First-principles data

According to r2SCAN ΔSCF on r2SCAN+rVV10 geometries, a surface Ta atom (bonded to 10 Ta, and to 6 C of the adsorbate; 0.2 Å above the adsorbate-free surface's top heavy atom) beside intact adsorbed aniline on bare Ta(110) (coverage 0.81 per nm²) (remark: its lab check passed, but had no case like this) has a BE(Ta 4f7/2) relative to the Fermi edge with single-line experimental calibration of 22.72 eV, a Ta 4f7/2 core-level shift with respect to the substrate line of 1.15 eV, an initial-state contribution to the substrate-referenced tantalum 4f7/2 binding-energy shift of 1.06 eV and a Ta 4f7/2 core-level shift from the substrate line (final-state part only) of 0.09 eV.

According to RPBE ΔSCF on r2SCAN+rVV10 geometries, a surface Ta atom (bonded to 5 N, and to N of the adsorbate; 0.5 Å below the adsorbate-free surface's top heavy atom; one of 2 alike) beside intact adsorbed Ta(NMe2)5 on distorted form of the adsorbate-free c-TaN(100) surface (θ = 0.65 nm⁻²) (remark: its lab check passed, but had no case like this; the thin slab distorts; the surface is metastable, as it has a lower form; partly dissociated, with a bond stretched by over 18%; the slab is probably too thin, so it may be 0.4 eV off; its calibration, in a metal, may not carry over) has a BE(Ta 4f7/2) relative to the Fermi edge with single-line experimental calibration of 23.72 eV.